Within GFN1-xTB (tight binding), ordered Ga<sub>0.75</sub>Al<sub>0.25</sub>P (P3m1) is found to have a minimum optical phonon frequency ω<sub>min</sub> at the Γ point (imaginary modes negative) of 59.47 cm-1.
Within DFT-PBEsol, KLuS2 (R-3m) is found to have a hole effective mass m<sub>h</sub>* harmonically averaged over directions of 0.474 m_0.
SnGa<sub>2</sub>Cd<sub>3</sub>O<sub>8</sub> (Cm) (+2.4% (001) biaxial strain) was studied in DFT (LDA), where its unit-cell parameter a equals 18.43 angstrom, its b-axis length equals 3.395 angstrom, its lattice constant c equals 5.730 angstrom, its density equals 6.768 g/cm3, its mean nearest-neighbour (NN) spacing equals 2.023 angstrom and its distance from cadmium to the closest atom in its first coordination shell equals 2.144 angstrom.
Within DFT-PBEsol, ordered Hf<sub>1.5</sub>Zr<sub>1.5</sub>SiO<sub>8</sub> (C2) (remark: doubtful) is found to have an effective mass of electrons of 3.51 m_0.